Formula & Case & Theory & Remark & Solute segregation energy, referenced to a substitutional site in bulk Mo (negative values favour segregation) [eV] \\
\hline
P at the Σ11 (113)[1-10] symmetric tilt grain boundary in bcc Mo & most stable interstitial site, solute coverage of 1 atom per 0.99 nm² & DFT-r2SCAN & this method missed its lab check & -1.89 \\